DFT results

According to rVV10, ZrPtSSe3 (Pm, #6) (constrained to the TiPtSSe3 lattice) has a lowest q = 0 optical phonon frequency ν_opt (minus sign if imaginary) of 82.34 cm⁻¹.
At the DFT (PBEsol) level, LiReO4 (I-4) shows a lowest q = 0 optical phonon frequency ν_opt (minus sign if imaginary) of 35.57 cm⁻¹, an average electronic part of the relative permittivity of 1.971, a static refractive index n(0) averaged over directions of 1.404 and a birefringence Δn (ne − no) of 0.000.
According to DFT (r2SCAN), Ti2Ge5C7 (R3m, #160) (+2.4% isotropic strain within the (0001) plane) has a lowest q = 0 optical phonon frequency ν_opt (minus sign if imaginary) of 61.42 cm⁻¹, an average electronic part of the relative permittivity of 10.14 and a static refractive index n(0) averaged over directions of 3.185.
At the hybrid DFT (HSE06) level, FeB (P-6m2, #187) shows a lowest q = 0 optical phonon frequency ν_opt (minus sign if imaginary) of 562.9 cm⁻¹.
According to SevenNet-l3i5+D3(BJ) (machine-learned potential), Sc3SbSe2Te4 (R3m, #160) has a lowest q = 0 optical phonon frequency ν_opt (minus sign if imaginary) of 22.61 cm⁻¹.
According to DFT (r2SCAN), TaNb3SbN3 (Cm) has a lowest q = 0 optical phonon frequency ν_opt (minus sign if imaginary) of 82.12 cm⁻¹.
At the PET-OMAD-S (machine-learned potential) level, In2S2Te (I41md) shows a lowest q = 0 optical phonon frequency ν_opt (minus sign if imaginary) of 24.28 cm⁻¹.
At the optB88-vdW level, hexagonal-diamond Ge (uniaxial strain ∥ [1-100]: -1%) shows a lowest q = 0 optical phonon frequency ν_opt (minus sign if imaginary) of 48.39 cm⁻¹.
According to SG4, Pt6ZnSb (Fm-3m, #225) has a lowest q = 0 optical phonon frequency ν_opt (minus sign if imaginary) of -29.39 cm⁻¹.
According to DFT (PBEsol), FeB-type MnB (-1% isotropic strain within the (100) plane) has a lowest q = 0 optical phonon frequency ν_opt (minus sign if imaginary) of 239.3 cm⁻¹.
At the DFT (PBEsol) level, ZrRu2Si (Fm-3m, #225) (at 1.5 GPa) shows a lowest q = 0 optical phonon frequency ν_opt (minus sign if imaginary) of 222.4 cm⁻¹, an orientation-averaged phonon thermal conductivity at 300 K of 15.83 W m⁻¹ K⁻¹ and a Tr(κL)/3 at 300 K with zero isotopic mass variance of 17.76 W m⁻¹ K⁻¹.
According to DFT (PBEsol), CdZn4S3Te2 (Imm2, #44) has a lowest q = 0 optical phonon frequency ν_opt (minus sign if imaginary) of 35.78 cm⁻¹.